DFT results

Within DFT (r2SCAN), trigonal calcium neodymium indium arsenide CaNdIn2As3 [P3m1, trigonal] is found to have a crystallographic density Dx of 5.55 g/cm3 and a decomposition energy ΔEd (compound minus competing phases) of 35 meV/atom.

MgPt2Ru2IrO12 [Cmmm] was studied in DFT (r2SCAN), where its cell volume per atom equals 10.6 Å³ per atom.

Within DFT (r2SCAN), a neutral oxygen vacancy (V(O)) in cubic potassium bismuth protactinium oxide K2BiPaO6 [Fm-3m, cubic] is found to have a total magnetic moment change ΔM upon vacancy formation of 0.00 μB.

Within r2SCAN+U, monoclinic manganese chromium oxide MnCr3O6 [P21, monoclinic] is found to have a crystallographic density Dx of 5.18 g/cm3 and a decomposition energy ΔEd (compound minus competing phases) of 34 meV/atom.

hexagonal magnesium aluminum arsenide MgAl2As2 [P63/mmc, hexagonal] was studied in DFT (r2SCAN), where its E_form equals -0.48 eV/atom.

Within hybrid DFT (HSE06), trigonal F5NaOY2 [P3m1, trigonal] is found to have a calculated band gap of 7.60 eV.

hexagonal intermetallic BaScGa [P-62m, hexagonal] was studied in DFT-PBEsol, where its magnetic moment per atom equals 0.00 μB per atom.

Within r2SCAN+U, the α-manganese molybdate (010) surface is found to have a surface energy σ of 0.36 J m-2.

Nb13N16 [Pm-3n] was studied in DFT (r2SCAN), where its cell volume per atom equals 11.2 Å³ per atom.

Within DFT (r2SCAN), orthorhombic hafnium tin oxide HfSn2O6 [Pmma, orthorhombic] is found to have a magnetic moment per atom of 0.00 μB per atom.

the trigonal Hf2SbSe6 (0001) surface [P-31m, trigonal] was studied in r2SCAN+rVV10, where its electron work function equals 5.97 eV.

tetragonal manganese monosilicide (MnSi) [P4/mmm, tetragonal] was studied in DFT (r2SCAN), where its modulus of elasticity in shear equals 74 GPa and its tensile modulus equals 186 GPa.

Within DFT (r2SCAN), orthorhombic As4Ba2NbO2Ti3 [Cmmm, orthorhombic] is found to have a bulk modulus K of 79 GPa.

Within hybrid DFT (HSE06), KTaO2 [P63/mmc] is found to have a magnetic moment per atom of 0.00 μB per atom.

Within hybrid DFT (HSE06), LuAlO3 [Ia-3] is found to have a calculated band gap of 6.25 eV.

Nb9Cu6Pb6O [Immm] was studied in r2SCAN+U, where its bulk modulus K equals 71 GPa.

Within DFT (r2SCAN), Cr3Mn10Si5 [I4mm] is found to have a bulk modulus K of 121 GPa.

Within r2SCAN+rVV10, the (100) surface of LiMgMnIn13GaAs16 [P1] is found to have a surface energy σ of 0.71 J m-2.

Within DFT (r2SCAN), L12 FePd3 [Pm-3m] is found to have a modulus of elasticity in shear of 72 GPa and a tensile modulus of 192 GPa.

Within hybrid DFT (HSE06), tetragonal CdCu2S4Si [I-42m, tetragonal] is found to have a magnetic moment per atom of 0.00 μB per atom.

Within DFT (r2SCAN), rhombohedral yttrium iridium oxide Y6IrO12 [R-3, rhombohedral] is found to have an E_form of -3.26 eV/atom.

Within r2SCAN+rVV10, monoclinic Cd14GeSe16 [Cm, monoclinic] is found to have a magnetic moment per atom of 0.00 μB per atom.

monoclinic aluminum rhenium oxide AlReO4 [P2/c, monoclinic] was studied in DFT (r2SCAN), where its crystallographic density Dx equals 8.06 g/cm3, its decomposition energy ΔEd (compound minus competing phases) equals 75 meV/atom and its cohesive energy (E_coh) equals 6.05 eV/atom.

The (001) surface of Ba9Sn11O30 [P1] was studied in DFT (r2SCAN) (remark: may be polar), where its surface energy σ equals 1.12 J m-2.